formula & space group & method & directionally averaged hole effective mass (harmonic mean) [mₑ] & Voigt–Reuss–Hill shear modulus [GPa] & Young's modulus E in the Hill approximation [GPa] & ν_VRH & polycrystalline longitudinal sound velocity [km s⁻¹] \\
\hline
Cu2Ga2S3Te & No. 5 & PBEsol & 0.255 & 33.60 & 87.94 & 0.309 & 4.907 \\